Calculations on AlGa2S4 in R-3m, #166 with DD-r²SCANH with spin-orbit coupling yield a bandgap difference (lowest direct − fundamental, DD-r2SCANH) of 0.21 eV.
With DD-r²SCANH with spin-orbit coupling, we obtain for MoO6Tl2 in C2/c, #15 a bandgap difference (lowest direct − fundamental, DD-r2SCANH) of 0.00 eV.
Calculations on Al6CaO16Sc4 in C2/m, #12 with DD-r²SCANH yield a bandgap difference (lowest direct − fundamental, DD-r2SCANH) of 0.05 eV.
With DD-r²SCANH with spin-orbit coupling, we obtain for BaGeO3 in P2_12_12_1, #19 a bandgap difference (lowest direct − fundamental, DD-r2SCANH) of 0.05 eV.
With DD-r²SCANH with spin-orbit coupling, we obtain for AlCl4In in P2_1/c, #14 a bandgap difference (lowest direct − fundamental, DD-r2SCANH) of 0.05 eV.
With DD-r²SCANH with spin-orbit coupling, we obtain for MgHg2CdSe4 in I-42m a bandgap difference (lowest direct − fundamental, DD-r2SCANH) of 0.00 eV.
Calculations on K2PbO2 in P-1 with DD-r²SCANH with spin-orbit coupling yield a bandgap difference (lowest direct − fundamental, DD-r2SCANH) of 0.00 eV.
Calculations on BaMg2N2 in P-3m1, #164 with DD-r²SCANH with spin-orbit coupling yield a bandgap difference (lowest direct − fundamental, DD-r2SCANH) of 0.33 eV.
With DD-r²SCANH with spin-orbit coupling, we obtain for MoO6W in P2_1/c, #14 a bandgap difference (lowest direct − fundamental, DD-r2SCANH) of 0.00 eV.
Calculations on Al4As4PdZn in I-4, #82 with DD-r²SCANH with spin-orbit coupling yield a bandgap difference (lowest direct − fundamental, DD-r2SCANH) of 0.00 eV.
With DD-r²SCANH with spin-orbit coupling, we obtain for GaINa2O6 in P2_1/c, #14 a bandgap difference (lowest direct − fundamental, DD-r2SCANH) of 0.00 eV.
Calculations on LaLuO3 in Pnma with DD-r²SCANH with spin-orbit coupling yield a bandgap difference (lowest direct − fundamental, DD-r2SCANH) of 0.09 eV.